Calculated properties

According to PBEsol ΔSCF on r2SCAN+rVV10 geometries, a surface Hf atom (bonded to 8 O; 4.2 Å below the adsorbate-free surface's top heavy atom) beside reacted F2 (split into 2 × F (on Hf)) on hydroxylated monoclinic HfO2(001), with 7.6 bridging OH per nm² (coverage 0.95 per nm²) (remark: its lab check passed, but had no case like this; other products may be lower; less sure for a transition metal in a compound) has a Hf 4f7/2 binding energy shift relative to the substrate peak of 0.20 eV.

According to DFT (r2SCAN), the Ta_{Hf}-Hᵢ complex in HfZrO₄ (HZO) in Pc, #7 (net magnetization 1 μB (q = +1), 0 μB (q = 0), metastable geometry for q = +1) (remark: one charge is never the lowest (negative U); the host also self-traps holes; such energies were too low in their lab check) has a vertical optical emission energy, defect to valence band, charge 0 before capture of 0.11 eV.

At the PBE0-D3(BJ) on r2SCAN+rVV10 geometries level, the reaction Si-CH3 + H2S → Si-SH + CH4 of one molecule with one Si-CH3 bond in porous OSG (SiCOH) with CH3/Si = 2/3 (Si₂₇C₁₈O₄₅H₅₄ cell) (scission of a representative 1.84 Å bond, with 3 O and 1 C around the attacked silicon and 3 H and 1 Si around the leaving carbon, whose other bonds lie 110°, 111° and 111° from it) (remark: barely checked against measurements; the glass is a bond-switching model; probably about 0.2 eV too low, to judge by coupled cluster on molecules) shows a TS energy (relative to the isolated molecule and bare glass) of 2.23 eV and a barrier to reaction from the molecule's energetically most favourable state beside the bond of 2.63 eV.

At the r2SCAN+rVV10 on rescaled r2SCAN geometries level, interstitial F in VC in Fm-3m (F takes a site of C and pushes that atom out, under 1 bar each of HF and H2, if no compound forms) (remark: not checked against measurements; run without spin, though r2SCAN would give the crystal moments) shows a log₁₀ ceq (dissolved F atoms per host atom, T = 100 °C) of -39.9, a log₁₀ ceq (dissolved F atoms per host atom, T = 400 °C) of -23.8 and a log₁₀ ceq (dissolved F atoms per host atom, T = 800 °C) of -16.3.

At the PBEsol ΔSCF on r2SCAN geometries level, the Ge_{Al}-Zn_{Al} complex in alpha-alumina in R-3c, #167 (charge 0, atom: O with 2 Al at 1.84 to 1.86 Å, 1 Ge at 1.91 Å and 1 Zn at 2.26 Å, 1.9 Å from the defect) (remark: such values missed their lab check) shows an O 1s core-level shift (CLS) referenced to the ideal bulk crystal of -0.17 eV.

According to transition-state theory on HSE06-D3(BJ)//r2SCAN+rVV10 with a ωB97M-V cluster correction, the etch step (*N)2(*NH)SiCl + HF(g) → (*N)2(*NH)SiF + HCl(g) (HF replacing Cl) on (0001)-oriented β-Si₃N₄ covered by NH₂ and NH species at respective areal densities of 6.0 and 6.0 per nm² (lateral cell size: 1.50 nm²) (remark: r2SCAN+rVV10 missed its lab check on barriers) has a log10 of the rate constant in s⁻¹ for reaction from the adsorbed state at 25 °C of -18.7, a log10 of the rate constant in s⁻¹ for reaction from the adsorbed state at 250 °C of -4.9 and a log10 of the rate constant in s⁻¹ for reaction from the adsorbed state at 600 °C of 2.5.

According to ωB97M-V//ωB97X-D3(BJ), the gas-phase ligand exchange Ru(Me-amd)2(CO)2 + SiH2I2 → Ru(Me-amd)I(CO)2 + SiH2IN(C(CH3)(NCH3))(CH3) (Me-amd: N,N'-dimethylacetamidinate) has an Eckart tunnelling factor κ at 100 °C for the highest TS of 1, an Eckart tunnelling factor κ at 200 °C for the highest TS of 1, an Eckart tunnelling factor κ at 300 °C for the highest TS of 1 and an Eckart tunnelling factor κ at 400 °C for the highest TS of 1.

At the PBEsol on r2SCAN geometries level, N on O's site (1.3 Å outside the electrode's outer plane; nearest its centre are N at 0.0 Å, W at 2.0 Å and W at 2.1 Å) in a stack of amorphous HfO₂ layer between (110)-oriented tungsten electrodes with an additional 6.2 oxygen atoms per square nanometre (remark: atoms' shifts narrowly missed their lab check; one small model of the interface; the stack has a lower, rebuilt form) shows a defect-induced O 1s core-level binding energy shift (initial-state approximation, single atom at 3.5 Å from the defect centre, higher-valued of 2 groups there) of 0.03 eV, a defect-induced initial-state W 4f CLS of a single atom at 3.6 Å from the centre of the defect of 0.03 eV and a defect-induced initial-state W 4f CLS of a single atom at 3.7 Å from the centre of the defect of 0.05 eV.

At the HSE06+rVV10 on r2SCAN+rVV10 geometries level, single V atom on freestanding 1T-HfSe₂ monolayer with one Se vacancy in the top Se layer (remark: not checked against measurements; may not be converged) shows a top-to-bottom penetration barrier (Eb) from the as-landed adsorbed state of 2.10 eV and a permeation barrier through the sheet from the lower side, relative to the adsorption site where the atom lands of 1.87 eV.

At the PBE0-D3(BJ)/SMD//B3LYP-D4 level, aqueous Sn-O scission with H₃PO₄ as the etching species (Sn(OH)₂F-OSn(OH)₃ cluster for SnO₂) (pathway with the entering group first bound to the metal, at 1 M etchant with 3 more explicit waters) (remark: this method missed its lab check; includes the metal's uptake of water; the metal may hold too few waters; forms with a further bridge, which can be much lower, were left out) shows a Gibbs free energy of the reactant complex relative to the separated reactants at 25 °C of -87.2 kJ/mol, a Gibbs free energy difference ΔG at 25 °C of transition state 1 (Sn-O formation accompanied by H transfer) with respect to the sum of the isolated reactants of -74.8 kJ/mol, a Gibbs energy with respect to the infinitely separated reactants of the intermediate with the bond intact and a new group other than water coordinated to the metal at 25 °C of -119.0 kJ/mol and a relative Gibbs energy of the post-reaction complex (25 °C, separated reactants as zero) of -92.2 kJ/mol.

According to r2SCAN-D4//ωB97X-D3(BJ), the gas-phase dissociative ionization e⁻ + Co(CO)2(NO)(NMe3) → Co(CO)2(NO)⁺ + NMe3 + 2 e⁻ (remark: not checked against measurements) has a 0 K thermochemical threshold energy of 9.39 eV.

At the hybrid DFT (HSE06) level, the O_{N}-V_{B} complex in c-boron nitride (charge +1, spin 3/2, about C3v symmetry, nucleus: B with 4 N at 1.56 Å, 3.82 Å from the atom with the most spin, mean of 6 alike) (remark: a state with opposed spins is lower; not HSE06's ground state; in a test radical the isotropic part was over 25% off the all-electron value) shows a smallest-magnitude principal value of the ¹¹B hyperfine tensor of 0.35 MHz, a principal ¹¹B hyperfine coupling constant with the second-largest absolute value of 0.41 MHz, a largest-magnitude principal value of the ¹¹B hyperfine tensor of 1.54 MHz and a core-polarization contribution to the ¹¹B isotropic hyperfine coupling constant of -0.18 MHz.

According to r2SCAN molecular dynamics, one impact of a neutral 25 eV Ar atom on bare Cu(111) (incident along the normal, aimed at a point 0.1 Å from the highest Cu atom, on a line that passes 0.10 Å from Cu at the top and 1.36 Å from Cu 2.1 Å below the top, slab at 0 K, depths below the host's highest atom, negative above it) (remark: one trajectory, not a mean) has a PE gain (t = 513.7 fs) of 5.54 eV.

According to rev-vdW-DF2, the formation of SiH₂I* and I* from SiH₂I₂* on the Co/Si-terminated CoSi(100) slab with PF₃ preadsorbed at a surface density of 4.3 nm⁻² (periodic surface cell of 1.17 square nanometres) (remark: this method missed its lab check on clean surfaces' barriers; only an estimate, as no saddle converged; it binds differently on the clean surface) has a transition-state energy relative to that on the clean surface, both referenced to the gas phase of 2.73 eV.

According to detailed balance with unit sticking on r2SCAN+rVV10//rev-vdW-DF2, NO adsorbate on NiAl(100), Al-terminated (remark: the same calculation in rev-vdW-DF2 missed its lab check on binding energies) has a log10 k_des (s⁻¹) at 200 °C of -26.0, a log10 k_des (s⁻¹) at 300 °C of -18.5 and a log10 k_des (s⁻¹) at 400 °C of -13.3.

According to r2SCAN+rVV10, W-site-doped 2H-WS₂ (P63/mmc) with an atomic ratio Mo/(W + Mo) of 4.17% (7.7×10²⁰ cm⁻³) (layered crystal in bulk form, ordered neutral dopants, lattice vectors from the r2SCAN+rVV10-relaxed undoped crystal) (remark: not checked against measurements) has a mean linear strain ε_lin if the fixed-cell constraint were released of 0.000 %, a Δc/c upon cell relaxation of -0.014 %, an in-plane lattice strain (⊥ c) on relaxing the cell of 0.007 %, a linear lattice dilation per unit dopant density of 0.00 Å3 and a calculated change in Eg due only to the lattice strain from the dopants of -0.001 eV.

At the rev-vdW-DF2//r2SCAN+rVV10 level, the reaction C(CH3)3* → H* + CH2C(CH3)2(g) (β-hydride elimination; the group's β H atom goes to a surface Ga atom that is two bonds from its site) at the two atoms of one dimer (Ga-C(CH3)3 and bare As) on otherwise clean GaAs(001) c(4×4)α (mid-block dimer, 1.28 nm² periodic cell) (remark: not checked against measurements) shows a ΔE_rxn (separated products) of 1.61 eV, a ΔE_rxn (adsorbed products, before desorption) of 0.74 eV and an E_des of the gaseous product of 0.87 eV.

According to DFT-PBEsol, Ti substituted at Ni sites of the NiAl(110)/wurtzite AlN(000-1) coincidence interface, N-terminated on the AlN side (1 solute per 0.93 nm², 8:11 surface unit cell match, twist angle 12.4°, AlN strain 3.7% and -2.7%) (remark: the same calculation in r2SCAN missed its lab check; an idealized interface, with no sites tried inside the AlN; the conductor would break within itself first) has an effect of solute on work of separation, per solute atom, Rice-Wang (positive = cohesion-enhancing, negative = embrittling), NiAl-side fracture surface carrying the solute of -0.53 eV.

According to HSE06 ΔSCF on r2SCAN+rVV10 geometries, a C atom (in C4H12NO3Si; bonded to 3 H and N; one of 2 alike) of the adsorbed product of the step O-SiMe2(NMe2)* + O3 → O-SiMe(NMe2)(CH2-OOOH)* (earlier: SiMe2(NMe2)2 binds at O-H and loses NMe2 as HNMe2) on α-cristobalite SiO2(101) with 4.9 single silanols per nm² (coverage 0.61 per nm²) (remark: not checked against measurements; the product may have lower forms) has a C 1s XPS chemical shift vs. C bonded to 3 H and one N in gas-phase BDMADMS of 0.16 eV.

According to RPBE ΔSCF on r2SCAN+rVV10 geometries, a Ru atom (bonded to 4 O) of intact adsorbed RuO4 on (111)-oriented TiN with one NH on every N site of the next growth layer (coverage 1.08 × 10¹⁴ cm⁻²) (remark: its lab check passed, but had no case like this; an idealized termination; its calibration, in a metal, may not carry over; a bond of the surface opens; less sure for a transition metal in a compound) has a binding energy of the Ru 3d5/2 photoemission line (zero at the Fermi level, calibrated using one measured line) of 282.58 eV.

At the rev-vdW-DF2 level, TaI₂* on Al₃Ta(110) (Al-terminated) with 9.3 C per nm² pre-adsorbed (periodic surface cell of 1.4 square nanometres) (remark: the surface itself rearranges; the layer rearranges into a lower form than its reference; a pose with a barely broken bond is lower; an adsorbed state may be short-lived; the layer has a lower arrangement that the search missed; the search may have missed a lower arrangement of the layer; may include a further rebuilding of the surface) shows a work function shift upon adsorption of 0.28 eV and a largest harmonic frequency of the adsorbed species of 172 cm^-1.

According to LAK on r2SCAN geometries, an O atom (bonded to 3 Ga; 3.57 Å from the defect) at interstitial H (charge -1; as a hydroxyl; nearest metals Ga at 2.5 Å, Zn at 2.5 Å, Ga at 2.6 Å, Ga at 2.7 Å and Ga at 2.9 Å) in amorphous Ga-Zn mixed oxide with a molar Ga-to-Zn ratio of 5:1 (remark: such values missed their lab check; a learned potential made the glass; metals trap two of the electrons) has an electric quadrupole coupling constant C_Q of the O-17 nucleus of 5.66 MHz.

According to RPBE//rev-vdW-DF2, the reaction Si(CH3)2(OCH(CH2N(CH3)2)(CH3))* → dmap* + Si(CH3)2* on Ni(111) (dmap: 1-dimethylamino-2-propoxide) has an activation energy from the adsorbed reactant of 0.85 eV.

At the r2SCAN+rVV10 level, SiH2(NMe2)2 adsorbed on Si(111), with one H on each top Si atom (0.87 intact molecules per nm²) shows a slab deformation energy of 0.01 eV, a deformation energy of the adsorbate of 0.03 eV, an adsorbate-surface interaction energy E_int at the adsorbed geometry of -0.43 eV and an Ec^nl contribution to E_ads of -0.35 eV.

At the DFT (r2SCAN) level, substitutional N on the Si site at the Si core of a Lomer dislocation in SiC (silicon carbide) in F-43m, #216 (Burgers vector 1/2⟨110⟩, line along ⟨110⟩, glide plane (001), core structure: 5/7 ring, one defect per 12.3 Å of line) (remark: not checked against measurements; the crystal between the cell's cores is strongly sheared) shows an ε(+1/0) − E_VBM,bulk at the core of 1.57 eV and a charge transition level ε(+1/0) in the bulk, relative to the VBM of 1.35 eV.

At the HSE06 ΔSCF on r2SCAN+rVV10 geometries level, a Cl atom (bonded to Hf, and to 2 La of the surface) of intact adsorbed HfCl4 on hydroxylated hexagonal La2O3(0001), with 10.0 OH per nm² (coverage 0.83 per nm²) (remark: its lab check passed, but had no case like this; one of several forms of this termination; the surface is metastable, as it has a lower form; a bond of the surface opens; a little less sure, as it converged slowly) shows a BE(Cl 2p3/2) relative to E_vac of the surface prior to adsorption (single-line experimental calibration) of 202.18 eV.

According to r2SCAN-D4/SMD//B3LYP-D4, the cleavage of the Hf–O bond of the hafnium silicate cluster model Hf(OSiH₃)₂(OH)-OSiH₃ by OH⁻ in water (hydrolysis reaction, 3 additional explicit waters, etchant concentration 1 mol/L) (remark: this method missed its lab check; the change with temperature is unreliable; the metal has fewer neighbors than in many solids, so may react far more easily than its film; the metal may hold too few waters; ωB97M-V's barriers on metals are below measured ones; forms with a further bridge, which can be much lower, were left out) has a log10 of the Eyring rate constant per bond (s⁻¹) at 80 °C and 1 M etchant of 4.1.

At the CCSD(T)//ωB97X-D3(BJ) level, the gas-phase dissociation CuCl(thf) → Cu(thf) + Cl (thf: tetrahydrofuran) (remark: not checked against measurements) shows an energy required to break the bond at T = 0 K of 4.98 eV.

At the r2SCAN+rVV10 level, the etch step (*Ge)(*Si)(*SiH)GeH + HF(g) → (*Ge)(*SiH)GeHF + *SiH (HF breaking the Ge-Si back bond) on H/Si₀.₅Ge₀.₅(100)-(2×1) at a coverage of one H on each dimer atom (at the Ge initially bonded to H (1.54 Å), Si (2.40 Å), Si (2.46 Å) and Ge (2.44 Å), breaking its 2.40 Å bond, 1.22 nm² cell) (remark: one random arrangement of the alloy) shows a change in outward dipole moment per cell from the initial surface to the transition state of -0.11 e Å, a Hirshfeld charge of the reacting Si in the TS of -0.04 e, a Hirshfeld charge of the reacting Ge in the TS of 0.19 e, a Hirshfeld charge of the reacting F in the TS of -0.15 e, a Hirshfeld charge of the reacting H in the TS of 0.04 e and a change in surface-normal dipole per cell with products adsorbed vs. the pre-reaction surface (outward positive) of -0.18 e Å.

At the DFT (r2SCAN) level, I-doped ZnSe (F-43m, 3.4×10²⁰ cm⁻³, 1.56% of Se sites substituted) (non-SOC calculation, ordered array of neutral impurities, host at its undoped r2SCAN lattice constants) (remark: the same calculation in HSE06 missed its lab check) shows a Fermi energy EF above the valence-band maximum (VBM) of 2.727 eV, an upward shift of the absorption onset energy of 0.953 eV, an optical effective mass of electrons m*_opt of 0.302 mₑ and a bare plasma frequency ωp of 1.25 eV.

According to r2SCAN ΔSCF, a Ga atom (with a share of the trapped electrons; neighbours O at 1.86, 1.90 and 1.93 Å; nearest metal Ga at 2.39 Å; 2.55 Å from the defect) at interstitial H (charge -1; as a hydroxyl; nearest metals Ga at 2.3 Å, Ga at 2.5 Å, Ga at 2.6 Å, Zn at 2.6 Å and In at 2.6 Å) in amorphous oxide with a metal composition of In:Ga:Zn = 2:1:2 (remark: not checked against measurements; a learned potential made the glass; metals trap two of the electrons, and in HSE06 such forms are almost never as stable as charge +1; includes a lasting rearrangement of the glass; without the cell's charged background, about 0.2 eV higher per unit of positive charge) has a Ga 2p XPS binding energy shift vs. the mean over Ga atoms in the defect-free film of -0.15 eV.

At the r2SCAN+rVV10 level, a neutral Sn atom on C's site in H-terminated diamond(001)-(2×1) (1.01 nm² simulation cell) (remark: includes a rearrangement of the surface) shows an average tin–host bond length in the first atomic layer of the surface of 2.11 angstrom and a mean Sn–host bond length d_avg at a site in the second atomic layer of 2.32 angstrom.